DFT results

Formula, Symmetry, Method, Width of hyperbolic range [eV], Mean interband ε2 from 800 to 2500 nm
Mg5Hf, P4/mmm, DFT (r2SCAN), 0.00, 60
Al4PdIrSc2, "Amm2, orthorhombic", DFT (r2SCAN), 0.00, 32
LiTi3N4, Cmmm, DFT (r2SCAN), 0.15, 0.95
ordered Y2Mg0.5Zn0.5Ag, "R-3m, rhombohedral", DFT (r2SCAN), 0.00, 24
AlIn5, "P4/mmm, tetragonal", DFT (r2SCAN), 0.00, 73
CuTi5Sb3, "P6_3/mcm, hexagonal", DFT (r2SCAN), 0.00, 36
In6Y5Ca, "Immm, orthorhombic", DFT (r2SCAN), 0.00, 29
In4YSr3, "P4/mmm, tetragonal", DFT (r2SCAN), 0.00, 24
Sc2RhPdAl4, Amm2, DFT (r2SCAN), 0.00, 31
Mo8WNb2, "C2/m, monoclinic", DFT (r2SCAN), 0.00, 31
ZnIrLa2C, "P4/mmm, tetragonal", DFT (r2SCAN), 0.00, 32
PaCuKS4, "P2_1/m, monoclinic", DFT (r2SCAN), 0.58, 2.2
Al3Ag2Y2, "Cmcm, orthorhombic", DFT (r2SCAN), 0.00, 32
Cu6YSi2, "P4/mmm, tetragonal", DFT (r2SCAN), 0.00, 33
Ga2Zn3Sr3, "Cmcm, orthorhombic", DFT (r2SCAN), 0.00, 31
KCu4Se3, P4/mmm, DFT (r2SCAN), 0.00, 3.3